Relaxed structures from a DFT study of interstitial B at the 1/2⟨111⟩ edge dislocation in Nb (Im-3m)

They can include metastable forms and reference structures, such as a clean host or a free molecule. Learned potentials proposed many of the starting structures, and made any amorphous part.

The defect in the dipole's cell (BNb414), relaxed in PBEsol with the first 234 atoms held:
415
Lattice="32.6508 0 0 0.5205 27.8185 -2.6723 0 0 8.0168" pbc="T T T"
Nb 6.192 17.789 -1.361
Nb 14.759 22.342 -1.365
Nb 11.879 22.409 -1.353
Nb 14.924 26.809 -1.356
Nb 11.954 26.943 -1.353
Nb 9.033 27.004 -1.351
Nb 14.547 17.658 -1.321
Nb 8.995 17.804 -1.336
Nb 11.789 17.762 -1.32
Nb 6.155 22.422 -1.344
Nb 9.017 22.437 -1.348
Nb 6.121 26.969 -1.348
Nb 3.302 5.685 -0.053
Nb 6.39 5.885 -0.086
Nb 15.481 1.141 0.003
Nb 3.584 1.307 -0.032
Nb 12.477 1.31 0.004
Nb 6.557 1.438 -0.029
Nb 9.505 1.443 -0.002
Nb 21.5 5.403 -0.008
Nb 24.36 5.384 -0.013
Nb 27.224 5.407 -0.016
Nb 18.624 5.462 0.002
Nb 30.104 5.469 -0.021
Nb 0.351 5.561 -0.037
Nb 15.724 5.557 0.021
Nb 12.765 5.692 0.037
Nb 21.573 10.046 -0.038
Nb 24.371 10.016 -0.019
Nb 27.172 10.042 0.006
Nb 18.805 10.137 -0.041
Nb 29.946 10.129 0.016
Nb 16.091 10.279 -0.03
Nb 32.67 10.267 0.012
Nb 2.693 10.448 0
Nb 13.425 10.468 -0.014
Nb 5.356 10.669 -0.003
Nb 10.761 10.688 -0.009
Nb 8.059 10.792 -0.005
Nb 16.256 15.135 0.001
Nb 13.566 15.306 0.016
Nb 5.293 15.411 -0.029
Nb 10.831 15.423 0.014
Nb 8.061 15.461 -0.008
Nb 8.063 20.132 -0.009
Nb 10.899 20.116 -0.001
Nb 13.72 20.061 -0.001
Nb 13.863 24.626 -0.031
Nb 5.172 24.683 -0.001
Nb 8.065 24.728 -0.011
Nb 10.952 24.707 -0.021
Nb 9.659 5.895 0.06
Nb 4.67 8.166 1.25
Nb 7.227 8.385 1.241
Nb 17.57 3.249 1.349
Nb 2.482 3.455 1.286
Nb 5.515 3.633 1.29
Nb 8.533 3.694 1.328
Nb 20.587 7.726 1.312
Nb 23.418 7.691 1.316
Nb 26.255 7.699 1.328
Nb 29.085 7.746 1.334
Nb 17.778 7.8 1.318
Nb 31.895 7.833 1.331
Nb 15.009 7.916 1.344
Nb 2.006 7.959 1.305
Nb 17.977 12.588 1.302
Nb 1.711 12.812 1.332
Nb 15.299 12.77 1.318
Nb 4.395 12.996 1.317
Nb 12.624 12.958 1.338
Nb 7.131 13.103 1.322
Nb 9.905 13.091 1.343
Nb 15.454 17.611 1.349
Nb 7.125 17.8 1.319
Nb 9.928 17.796 1.343
Nb 7.11 22.431 1.327
Nb 9.97 22.432 1.323
Nb 12.837 22.391 1.317
Nb 15.924 26.755 1.314
Nb 12.938 26.906 1.319
Nb 7.095 26.991 1.324
Nb 10.002 26.994 1.32
Nb 14.587 3.4 1.363
Nb 11.556 3.588 1.361
Nb 12.324 8.103 1.392
Nb 9.76 8.363 1.449
Nb 12.713 17.734 1.354
Nb 4.579 1.356 2.639
Nb 7.54 1.46 2.65
Nb 31.067 5.497 2.647
Nb 1.327 5.598 2.631
Nb 4.307 5.744 2.611
Nb 7.445 5.911 2.619
Nb 22.504 10.029 2.639
Nb 19.723 10.1 2.63
Nb 16.988 10.227 2.637
Nb 6.213 15.436 2.649
Nb 14.843 24.587 2.638
Nb 11.918 24.685 2.648
Nb 16.484 1.085 2.673
Nb 13.477 1.254 2.675
Nb 10.491 1.409 2.674
Nb 19.585 5.438 2.669
Nb 22.454 5.392 2.662
Nb 25.314 5.388 2.658
Nb 28.182 5.424 2.655
Nb 16.697 5.521 2.687
Nb 13.761 5.641 2.702
Nb 10.708 5.841 2.738
Nb 25.306 10.019 2.662
Nb 28.101 10.064 2.683
Nb 30.86 10.171 2.688
Nb 0.913 10.322 2.68
Nb 14.311 10.4 2.653
Nb 3.578 10.52 2.668
Nb 11.655 10.622 2.663
Nb 6.257 10.727 2.669
Nb 8.96 10.781 2.669
Nb 17.146 15.073 2.667
Nb 14.467 15.253 2.684
Nb 11.748 15.392 2.689
Nb 8.987 15.458 2.673
Nb 14.654 20.033 2.669
Nb 6.172 20.118 2.656
Nb 9.008 20.131 2.667
Nb 11.842 20.102 2.672
Nb 6.139 24.705 2.668
Nb 9.026 24.729 2.659
Nb 5.519 8.267 3.889
Nb 18.552 3.208 4.018
Nb 0.478 3.348 3.967
Nb 15.587 3.345 4.031
Nb 3.492 3.516 3.958
Nb 12.568 3.525 4.036
Nb 6.523 3.672 3.973
Nb 9.539 3.677 4.014
Nb 21.529 7.71 3.985
Nb 24.364 7.689 3.992
Nb 27.2 7.711 4.003
Nb 18.711 7.77 3.987
Nb 30.025 7.771 4.008
Nb 0.172 7.871 3.996
Nb 15.926 7.873 4.006
Nb 2.905 8.016 3.965
Nb 13.208 8.029 4.043
Nb 8.07 8.384 3.988
Nb 18.876 12.534 3.97
Nb 16.19 12.708 3.986
Nb 2.602 12.876 4
Nb 13.518 12.897 4.004
Nb 5.299 13.046 3.986
Nb 8.057 13.111 4.001
Nb 10.819 13.059 4.019
Nb 13.632 17.699 4.026
Nb 5.261 17.772 3.977
Nb 8.06 17.805 4
Nb 10.86 17.782 4.021
Nb 8.063 22.436 3.999
Nb 10.923 22.423 3.994
Nb 13.797 22.369 3.985
Nb 5.144 26.94 3.997
Nb 13.928 26.86 3.991
Nb 8.065 27.003 3.995
Nb 10.976 26.972 3.992
Nb 10.613 8.295 4.126
Nb 17.484 1.03 5.343
Nb 14.479 1.197 5.348
Nb 2.585 1.254 5.315
Nb 5.571 1.402 5.312
Nb 11.483 1.362 5.349
Nb 8.523 1.462 5.334
Nb 20.543 5.418 5.339
Nb 23.407 5.386 5.333
Nb 26.268 5.395 5.329
Nb 29.142 5.445 5.326
Nb 32.032 5.528 5.313
Nb 2.31 5.639 5.299
Nb 5.342 5.82 5.266
Nb 23.437 10.02 5.318
Nb 26.24 10.027 5.343
Nb 20.645 10.069 5.304
Nb 17.893 10.18 5.306
Nb 15.199 10.337 5.321
Nb 1.804 10.383 5.349
Nb 12.541 10.544 5.335
Nb 4.464 10.599 5.34
Nb 9.86 10.743 5.339
Nb 7.158 10.771 5.339
Nb 4.376 15.377 5.312
Nb 7.136 15.454 5.328
Nb 15.585 20 5.336
Nb 7.117 20.128 5.332
Nb 9.954 20.126 5.343
Nb 12.782 20.083 5.344
Nb 15.83 24.543 5.306
Nb 7.102 24.72 5.337
Nb 9.988 24.722 5.328
Nb 12.888 24.658 5.317
Nb 17.661 5.49 5.352
Nb 14.746 5.596 5.37
Nb 11.752 5.76 5.393
Nb 8.58 5.912 5.356
Nb 29.026 10.093 5.359
Nb 31.768 10.217 5.36
Nb 15.363 15.196 5.351
Nb 9.91 15.445 5.353
Nb 12.66 15.353 5.362
Nb 1.477 3.4 6.634
Nb 4.504 3.579 6.631
Nb 3.794 8.084 6.621
Nb 6.368 8.347 6.551
Nb 19.78 12.485 6.64
Nb 19.529 3.174 6.687
Nb 16.581 3.294 6.699
Nb 13.58 3.459 6.709
Nb 10.547 3.64 6.699
Nb 7.53 3.692 6.659
Nb 19.647 7.746 6.658
Nb 22.473 7.699 6.658
Nb 25.31 7.691 6.669
Nb 28.143 7.726 6.677
Nb 16.848 7.834 6.669
Nb 30.961 7.8 6.679
Nb 1.093 7.912 6.66
Nb 14.101 7.968 6.701
Nb 8.903 8.386 6.742
Nb 17.082 12.647 6.652
Nb 14.409 12.833 6.669
Nb 3.497 12.938 6.667
Nb 11.725 13.014 6.689
Nb 6.211 13.083 6.66
Nb 8.982 13.107 6.681
Nb 11.458 8.194 6.768
Nb 30.664 17.397 -1.37
Nb 0.695 17.581 -1.385
Nb 3.417 17.716 -1.382
Nb 20.572 22.096 -1.366
Nb 17.651 22.236 -1.37
Nb 30.133 22.152 -1.399
Nb 33.06 22.286 -1.376
Nb 3.286 22.375 -1.357
Nb 26.834 26.404 -1.359
Nb 20.908 26.5 -1.362
Nb 29.814 26.537 -1.376
Nb 17.917 26.654 -1.361
Nb 32.824 26.708 -1.357
Nb 3.168 26.862 -1.353
Nb 25.288 17.023 -1.301
Nb 22.595 17.118 -1.315
Nb 27.988 17.147 -1.342
Nb 19.918 17.313 -1.327
Nb 17.252 17.504 -1.326
Nb 23.595 21.927 -1.342
Nb 27 21.944 -1.297
Nb 23.883 26.397 -1.348
Nb 21.863 19.58 -0.066
Nb 28.938 24.335 -0.087
Nb 24.364 0.831 -0.02
Nb 21.439 0.87 -0.013
Nb 27.274 0.87 -0.034
Nb 18.477 0.987 -0.006
Nb 30.23 0.985 -0.035
Nb 0.576 1.14 -0.036
Nb 24.369 14.716 0.001
Nb 27.132 14.747 0.015
Nb 21.625 14.79 -0.013
Nb 29.851 14.9 -0.001
Nb 18.932 14.951 -0.008
Nb 32.528 15.1 -0.024
Nb 2.563 15.282 -0.035
Nb 24.426 19.475 -0.009
Nb 29.606 19.718 -0.016
Nb 19.237 19.812 -0.019
Nb 32.295 19.934 -0.044
Nb 2.418 20.043 -0.041
Nb 16.507 19.955 -0.007
Nb 5.23 20.108 -0.023
Nb 22.829 24.172 -0.015
Nb 25.868 24.158 -0.013
Nb 19.796 24.336 -0.038
Nb 16.808 24.498 -0.039
Nb 31.934 24.456 -0.032
Nb 2.245 24.598 -0.012
Nb 26.981 19.494 0.149
Nb 28.268 22.047 1.048
Nb 20.501 3.149 1.337
Nb 23.398 3.096 1.323
Nb 26.285 3.119 1.315
Nb 29.189 3.177 1.305
Nb 32.134 3.296 1.295
Nb 20.69 12.447 1.299
Nb 23.444 12.371 1.317
Nb 26.215 12.374 1.34
Nb 31.687 12.622 1.346
Nb 28.9 17.214 1.316
Nb 18.143 17.444 1.346
Nb 31.56 17.456 1.303
Nb 1.595 17.627 1.287
Nb 4.337 17.748 1.296
Nb 24.906 21.949 1.324
Nb 21.613 22.026 1.277
Nb 18.624 22.192 1.302
Nb 31.148 22.204 1.292
Nb 1.354 22.32 1.315
Nb 15.716 22.307 1.307
Nb 4.238 22.395 1.321
Nb 21.918 26.442 1.307
Nb 24.893 26.36 1.341
Nb 27.834 26.449 1.318
Nb 18.919 26.594 1.312
Nb 30.816 26.593 1.32
Nb 1.17 26.762 1.319
Nb 4.157 26.905 1.321
Nb 28.973 12.462 1.352
Nb 23.489 17.081 1.361
Nb 26.195 17.085 1.362
Nb 20.809 17.246 1.35
Nb 28.251 0.91 2.643
Nb 31.225 1.035 2.641
Nb 1.579 1.198 2.64
Nb 0.769 15.165 2.644
Nb 3.469 15.332 2.637
Nb 22.76 19.522 2.595
Nb 20.15 19.753 2.643
Nb 30.481 19.823 2.644
Nb 0.557 19.97 2.635
Nb 3.355 20.071 2.637
B 26.815 21.63 2.643
Nb 20.816 24.28 2.622
Nb 29.89 24.317 2.64
Nb 17.802 24.447 2.629
Nb 22.417 0.844 2.662
Nb 25.334 0.832 2.657
Nb 19.471 0.938 2.665
Nb 22.532 14.75 2.661
Nb 25.288 14.717 2.677
Nb 28.045 14.781 2.683
Nb 19.827 14.893 2.661
Nb 30.745 14.964 2.665
Nb 25.323 19.487 2.739
Nb 17.434 19.913 2.66
Nb 26.847 24.049 2.66
Nb 23.831 24.158 2.662
Nb 32.914 24.502 2.664
Nb 3.229 24.63 2.664
Nb 27.892 19.55 2.759
Nb 28.937 22.065 3.929
Nb 21.47 3.124 4.004
Nb 24.36 3.094 3.992
Nb 27.252 3.134 3.98
Nb 30.169 3.218 3.973
Nb 21.604 12.411 3.976
Nb 24.368 12.359 3.996
Nb 27.138 12.391 4.018
Nb 29.883 12.506 4.025
Nb 32.582 12.685 4.015
Nb 24.389 17.05 4.022
Nb 27.096 17.071 4.014
Nb 21.692 17.172 4.022
Nb 29.766 17.304 3.985
Nb 19.033 17.382 4.016
Nb 32.442 17.528 3.968
Nb 16.358 17.56 4.02
Nb 2.501 17.678 3.958
Nb 22.578 21.98 3.966
Nb 19.613 22.151 3.967
Nb 32.054 22.242 3.979
Nb 2.324 22.349 3.986
Nb 16.688 22.273 3.972
Nb 5.201 22.413 3.995
Nb 22.898 26.415 3.974
Nb 25.85 26.394 3.986
Nb 28.793 26.466 3.963
Nb 19.916 26.55 3.98
Nb 31.803 26.635 3.99
Nb 16.918 26.705 3.984
Nb 2.169 26.808 3.99
Nb 25.561 21.893 4.408
Nb 23.392 0.831 5.329
Nb 26.302 0.848 5.318
Nb 20.459 0.9 5.334
Nb 29.236 0.938 5.313
Nb 32.225 1.086 5.311
Nb 23.445 14.722 5.337
Nb 20.722 14.833 5.333
Nb 18.042 15.014 5.34
Nb 31.638 15.036 5.328
Nb 1.665 15.226 5.312
Nb 23.584 19.451 5.276
Nb 21.011 19.681 5.3
Nb 18.342 19.867 5.324
Nb 31.368 19.88 5.306
Nb 1.487 20.014 5.298
Nb 4.292 20.092 5.315
Nb 21.795 24.235 5.317
Nb 27.851 24.2 5.31
Nb 18.802 24.402 5.3
Nb 30.908 24.371 5.294
Nb 1.264 24.547 5.325
Nb 4.206 24.661 5.338
Nb 26.213 14.715 5.356
Nb 28.953 14.833 5.351
Nb 28.707 19.638 5.404
Nb 24.792 24.209 5.379
Nb 26.131 19.379 5.498
Nb 31.146 3.251 6.642
Nb 22.432 3.112 6.674
Nb 25.32 3.105 6.664
Nb 28.218 3.15 6.652
Nb 22.522 12.384 6.654
Nb 25.292 12.362 6.678
Nb 28.058 12.419 6.696
Nb 30.787 12.563 6.695
Nb 0.823 12.747 6.683

The defect in the dipole's cell (BNb414), relaxed in PBEsol with the first 228 atoms held:
415
Lattice="32.6508 0 0 0.5205 27.8185 -2.6723 0 0 8.0168" pbc="T T T"
Nb 6.192 17.789 -1.361
Nb 14.759 22.342 -1.365
Nb 11.879 22.409 -1.353
Nb 14.924 26.809 -1.356
Nb 11.954 26.943 -1.353
Nb 9.033 27.004 -1.351
Nb 14.547 17.658 -1.321
Nb 8.995 17.804 -1.336
Nb 11.789 17.762 -1.32
Nb 6.155 22.422 -1.344
Nb 9.017 22.437 -1.348
Nb 6.121 26.969 -1.348
Nb 3.302 5.685 -0.053
Nb 6.39 5.885 -0.086
Nb 18.482 0.978 -0.004
Nb 15.481 1.141 0.003
Nb 3.584 1.307 -0.032
Nb 12.477 1.31 0.004
Nb 6.557 1.438 -0.029
Nb 9.505 1.443 -0.002
Nb 21.5 5.403 -0.008
Nb 24.36 5.384 -0.013
Nb 27.224 5.407 -0.016
Nb 18.624 5.462 0.002
Nb 30.104 5.469 -0.021
Nb 0.351 5.561 -0.037
Nb 15.724 5.557 0.021
Nb 12.765 5.692 0.037
Nb 21.573 10.046 -0.038
Nb 18.805 10.137 -0.041
Nb 16.091 10.279 -0.03
Nb 32.67 10.267 0.012
Nb 2.693 10.448 0
Nb 13.425 10.468 -0.014
Nb 5.356 10.669 -0.003
Nb 10.761 10.688 -0.009
Nb 8.059 10.792 -0.005
Nb 16.256 15.135 0.001
Nb 13.566 15.306 0.016
Nb 5.293 15.411 -0.029
Nb 10.831 15.423 0.014
Nb 8.061 15.461 -0.008
Nb 8.063 20.132 -0.009
Nb 10.899 20.116 -0.001
Nb 13.72 20.061 -0.001
Nb 13.863 24.626 -0.031
Nb 8.065 24.728 -0.011
Nb 10.952 24.707 -0.021
Nb 9.659 5.895 0.06
Nb 4.67 8.166 1.25
Nb 7.227 8.385 1.241
Nb 20.5 3.145 1.339
Nb 17.57 3.249 1.349
Nb 32.135 3.3 1.299
Nb 2.482 3.455 1.286
Nb 5.515 3.633 1.29
Nb 8.533 3.694 1.328
Nb 20.587 7.726 1.312
Nb 23.418 7.691 1.316
Nb 26.255 7.699 1.328
Nb 29.085 7.746 1.334
Nb 17.778 7.8 1.318
Nb 31.895 7.833 1.331
Nb 15.009 7.916 1.344
Nb 2.006 7.959 1.305
Nb 17.977 12.588 1.302
Nb 15.299 12.77 1.318
Nb 4.395 12.996 1.317
Nb 12.624 12.958 1.338
Nb 7.131 13.103 1.322
Nb 9.905 13.091 1.343
Nb 15.454 17.611 1.349
Nb 7.125 17.8 1.319
Nb 9.928 17.796 1.343
Nb 15.723 22.312 1.301
Nb 7.11 22.431 1.327
Nb 9.97 22.432 1.323
Nb 12.837 22.391 1.317
Nb 15.924 26.755 1.314
Nb 12.938 26.906 1.319
Nb 7.095 26.991 1.324
Nb 10.002 26.994 1.32
Nb 14.587 3.4 1.363
Nb 11.556 3.588 1.361
Nb 12.324 8.103 1.392
Nb 9.76 8.363 1.449
Nb 12.713 17.734 1.354
Nb 4.579 1.356 2.639
Nb 7.54 1.46 2.65
Nb 31.067 5.497 2.647
Nb 1.327 5.598 2.631
Nb 4.307 5.744 2.611
Nb 7.445 5.911 2.619
Nb 22.504 10.029 2.639
Nb 19.723 10.1 2.63
Nb 16.988 10.227 2.637
Nb 6.213 15.436 2.649
Nb 14.843 24.587 2.638
Nb 11.918 24.685 2.648
Nb 16.484 1.085 2.673
Nb 13.477 1.254 2.675
Nb 10.491 1.409 2.674
Nb 19.585 5.438 2.669
Nb 22.454 5.392 2.662
Nb 25.314 5.388 2.658
Nb 28.182 5.424 2.655
Nb 16.697 5.521 2.687
Nb 13.761 5.641 2.702
Nb 10.708 5.841 2.738
Nb 0.913 10.322 2.68
Nb 14.311 10.4 2.653
Nb 3.578 10.52 2.668
Nb 11.655 10.622 2.663
Nb 6.257 10.727 2.669
Nb 8.96 10.781 2.669
Nb 17.146 15.073 2.667
Nb 14.467 15.253 2.684
Nb 11.748 15.392 2.689
Nb 8.987 15.458 2.673
Nb 14.654 20.033 2.669
Nb 6.172 20.118 2.656
Nb 9.008 20.131 2.667
Nb 11.842 20.102 2.672
Nb 6.139 24.705 2.668
Nb 9.026 24.729 2.659
Nb 5.519 8.267 3.889
Nb 21.468 3.121 4.008
Nb 18.552 3.208 4.018
Nb 0.478 3.348 3.967
Nb 15.587 3.345 4.031
Nb 3.492 3.516 3.958
Nb 12.568 3.525 4.036
Nb 6.523 3.672 3.973
Nb 9.539 3.677 4.014
Nb 21.529 7.71 3.985
Nb 24.364 7.689 3.992
Nb 27.2 7.711 4.003
Nb 18.711 7.77 3.987
Nb 30.025 7.771 4.008
Nb 0.172 7.871 3.996
Nb 15.926 7.873 4.006
Nb 2.905 8.016 3.965
Nb 13.208 8.029 4.043
Nb 8.07 8.384 3.988
Nb 18.876 12.534 3.97
Nb 16.19 12.708 3.986
Nb 13.518 12.897 4.004
Nb 5.299 13.046 3.986
Nb 8.057 13.111 4.001
Nb 10.819 13.059 4.019
Nb 16.354 17.561 4.016
Nb 13.632 17.699 4.026
Nb 8.06 17.805 4
Nb 10.86 17.782 4.021
Nb 8.063 22.436 3.999
Nb 10.923 22.423 3.994
Nb 13.797 22.369 3.985
Nb 16.925 26.699 3.984
Nb 5.144 26.94 3.997
Nb 13.928 26.86 3.991
Nb 8.065 27.003 3.995
Nb 10.976 26.972 3.992
Nb 10.613 8.295 4.126
Nb 17.484 1.03 5.343
Nb 14.479 1.197 5.348
Nb 2.585 1.254 5.315
Nb 5.571 1.402 5.312
Nb 11.483 1.362 5.349
Nb 8.523 1.462 5.334
Nb 20.543 5.418 5.339
Nb 23.407 5.386 5.333
Nb 26.268 5.395 5.329
Nb 29.142 5.445 5.326
Nb 32.032 5.528 5.313
Nb 2.31 5.639 5.299
Nb 5.342 5.82 5.266
Nb 23.437 10.02 5.318
Nb 20.645 10.069 5.304
Nb 17.893 10.18 5.306
Nb 15.199 10.337 5.321
Nb 1.804 10.383 5.349
Nb 12.541 10.544 5.335
Nb 4.464 10.599 5.34
Nb 9.86 10.743 5.339
Nb 7.158 10.771 5.339
Nb 7.136 15.454 5.328
Nb 15.585 20 5.336
Nb 7.117 20.128 5.332
Nb 9.954 20.126 5.343
Nb 12.782 20.083 5.344
Nb 15.83 24.543 5.306
Nb 7.102 24.72 5.337
Nb 9.988 24.722 5.328
Nb 12.888 24.658 5.317
Nb 17.661 5.49 5.352
Nb 14.746 5.596 5.37
Nb 11.752 5.76 5.393
Nb 8.58 5.912 5.356
Nb 31.768 10.217 5.36
Nb 15.363 15.196 5.351
Nb 9.91 15.445 5.353
Nb 12.66 15.353 5.362
Nb 1.477 3.4 6.634
Nb 4.504 3.579 6.631
Nb 3.794 8.084 6.621
Nb 6.368 8.347 6.551
Nb 19.78 12.485 6.64
Nb 19.529 3.174 6.687
Nb 16.581 3.294 6.699
Nb 13.58 3.459 6.709
Nb 10.547 3.64 6.699
Nb 7.53 3.692 6.659
Nb 19.647 7.746 6.658
Nb 22.473 7.699 6.658
Nb 25.31 7.691 6.669
Nb 28.143 7.726 6.677
Nb 16.848 7.834 6.669
Nb 30.961 7.8 6.679
Nb 1.093 7.912 6.66
Nb 14.101 7.968 6.701
Nb 8.903 8.386 6.742
Nb 17.082 12.647 6.652
Nb 14.409 12.833 6.669
Nb 3.497 12.938 6.667
Nb 11.725 13.014 6.689
Nb 6.211 13.083 6.66
Nb 8.982 13.107 6.681
Nb 11.458 8.194 6.768
Nb 0.71 17.572 -1.364
Nb 3.423 17.718 -1.378
Nb 23.623 21.923 -1.409
Nb 27.005 21.901 -1.357
Nb 20.562 22.106 -1.385
Nb 17.641 22.23 -1.379
Nb 23.886 26.385 -1.389
Nb 26.834 26.369 -1.376
Nb 20.909 26.505 -1.378
Nb 29.796 26.517 -1.354
Nb 17.912 26.656 -1.367
Nb 25.292 16.984 -1.31
Nb 22.586 17.124 -1.327
Nb 28.019 17.099 -1.312
Nb 19.928 17.328 -1.334
Nb 30.694 17.365 -1.336
Nb 17.259 17.507 -1.329
Nb 30.099 22.143 -1.314
Nb 33.044 22.295 -1.331
Nb 3.282 22.382 -1.344
Nb 32.809 26.705 -1.348
Nb 3.163 26.863 -1.35
Nb 24.469 19.396 -0.055
Nb 21.917 19.626 -0.071
Nb 22.8 24.186 -0.072
Nb 19.777 24.351 -0.062
Nb 24.367 0.821 -0.03
Nb 21.447 0.869 -0.022
Nb 27.273 0.856 -0.036
Nb 30.22 0.978 -0.031
Nb 0.571 1.143 -0.03
Nb 24.366 10.013 -0.019
Nb 27.167 10.036 0.01
Nb 29.945 10.12 0.024
Nb 24.357 14.703 -0.006
Nb 27.138 14.732 0.025
Nb 21.618 14.797 -0.015
Nb 29.866 14.882 0.018
Nb 18.932 14.957 -0.007
Nb 32.544 15.091 -0.012
Nb 2.573 15.278 -0.029
Nb 19.256 19.816 -0.031
Nb 32.299 19.93 -0.004
Nb 2.426 20.048 -0.026
Nb 16.511 19.954 -0.012
Nb 5.233 20.112 -0.022
Nb 25.839 24.132 -0.035
Nb 28.858 24.219 -0.013
Nb 31.909 24.449 0.003
Nb 16.802 24.502 -0.047
Nb 2.249 24.601 -0.001
Nb 5.175 24.69 -0.003
Nb 27.004 19.466 0.11
Nb 29.587 19.742 0.069
Nb 24.697 21.901 1.206
Nb 23.401 3.099 1.324
Nb 26.287 3.107 1.311
Nb 29.188 3.176 1.302
Nb 23.436 12.368 1.314
Nb 26.213 12.367 1.346
Nb 20.687 12.451 1.299
Nb 1.72 12.804 1.338
Nb 28.914 17.203 1.338
Nb 20.814 17.269 1.34
Nb 18.153 17.451 1.342
Nb 31.575 17.453 1.318
Nb 1.608 17.628 1.3
Nb 4.344 17.749 1.298
Nb 21.561 22.064 1.252
Nb 18.611 22.193 1.283
Nb 31.081 22.209 1.339
Nb 1.364 22.328 1.325
Nb 4.244 22.402 1.325
Nb 24.868 26.373 1.284
Nb 27.812 26.421 1.305
Nb 21.907 26.463 1.287
Nb 18.916 26.604 1.299
Nb 30.8 26.584 1.321
Nb 1.164 26.762 1.324
Nb 4.157 26.908 1.323
Nb 28.972 12.451 1.364
Nb 31.691 12.615 1.355
Nb 26.205 17.043 1.355
Nb 23.485 17.078 1.35
Nb 28.016 21.996 1.402
Nb 22.421 0.848 2.648
Nb 25.333 0.823 2.64
Nb 28.248 0.89 2.636
Nb 31.217 1.032 2.64
Nb 1.576 1.2 2.64
Nb 3.476 15.33 2.641
Nb 22.808 19.579 2.578
Nb 20.165 19.767 2.632
Nb 0.572 19.976 2.648
Nb 3.357 20.075 2.644
Nb 23.786 24.173 2.591
Nb 26.816 24.171 2.617
Nb 20.779 24.306 2.6
Nb 29.901 24.342 2.642
Nb 17.793 24.452 2.621
Nb 19.471 0.945 2.659
Nb 25.299 10.017 2.662
Nb 28.097 10.058 2.689
Nb 30.86 10.162 2.693
Nb 25.283 14.701 2.676
Nb 22.526 14.757 2.656
Nb 28.05 14.768 2.699
Nb 19.826 14.904 2.662
Nb 30.761 14.955 2.678
Nb 0.785 15.154 2.653
Nb 25.357 19.39 2.691
Nb 30.51 19.814 2.689
Nb 17.435 19.912 2.654
Nb 32.918 24.508 2.671
Nb 3.226 24.638 2.669
Nb 27.914 19.516 2.793
Nb 22.496 22.014 3.935
Nb 25.468 21.957 3.898
Nb 24.363 3.096 3.992
Nb 27.25 3.127 3.979
Nb 30.163 3.212 3.972
Nb 21.599 12.414 3.974
Nb 24.36 12.357 3.995
Nb 27.135 12.382 4.026
Nb 29.886 12.494 4.035
Nb 32.588 12.677 4.02
Nb 2.611 12.868 4.003
Nb 24.393 17.027 4.017
Nb 27.119 17.046 4.022
Nb 21.7 17.201 4.009
Nb 29.815 17.271 4.005
Nb 19.042 17.391 4.01
Nb 32.471 17.51 3.983
Nb 2.513 17.675 3.967
Nb 5.268 17.772 3.976
Nb 29.181 22.096 4.014
Nb 19.589 22.153 3.955
Nb 16.684 22.268 3.969
Nb 32.116 22.257 4.009
Nb 2.326 22.358 3.999
Nb 5.198 22.415 3.999
Nb 22.892 26.432 3.959
Nb 25.848 26.362 3.96
Nb 28.801 26.461 3.994
Nb 19.911 26.556 3.969
Nb 31.806 26.645 3.998
Nb 2.167 26.817 3.996
B 27.328 20.982 4.519
Nb 23.613 19.463 5.236
Nb 23.394 0.834 5.319
Nb 26.303 0.838 5.312
Nb 20.457 0.908 5.328
Nb 29.232 0.932 5.313
Nb 32.221 1.089 5.315
Nb 26.234 10.022 5.345
Nb 23.432 14.715 5.331
Nb 20.719 14.844 5.332
Nb 18.043 15.017 5.338
Nb 31.653 15.017 5.338
Nb 1.677 15.217 5.318
Nb 4.384 15.375 5.313
Nb 21.043 19.697 5.29
Nb 18.349 19.866 5.318
Nb 1.493 20.012 5.324
Nb 4.293 20.097 5.32
Nb 24.802 24.138 5.305
Nb 21.787 24.246 5.287
Nb 27.839 24.169 5.31
Nb 18.789 24.403 5.291
Nb 30.904 24.385 5.346
Nb 1.259 24.562 5.35
Nb 4.202 24.666 5.343
Nb 29.023 10.084 5.367
Nb 26.211 14.696 5.359
Nb 28.965 14.809 5.366
Nb 26.148 19.322 5.439
Nb 31.424 19.878 5.357
Nb 28.809 19.556 5.472
Nb 28.217 3.149 6.649
Nb 31.145 3.253 6.643
Nb 22.437 3.111 6.674
Nb 25.325 3.097 6.659
Nb 22.515 12.384 6.652
Nb 25.286 12.354 6.679
Nb 28.058 12.408 6.704
Nb 30.793 12.55 6.706
Nb 0.828 12.74 6.687
